DFT results

Q: What does ωB97M-V//r2SCAN+rVV10 with a CCSD(T) cluster correction give for the reaction O-H* + O-SiH(NMe2)2* → (O)2SiH(NMe2)* + HNMe2 (later ligand exchange; following O-H* + SiH(NMe2)3 → O-SiH(NMe2)2* + HNMe2; the grafted Si is bonded to one O of the surface) on OH-covered a-SiO2 with 4.1 OH nm⁻² (surface supercell of 1.45 nm²) (remark: r2SCAN+rVV10 missed its lab check on barriers; one patch of a glass that a learned potential made)?
A: The activation barrier is 0.58 eV and the activation energy of the reverse reaction starting from the adsorbed products is 0.76 eV.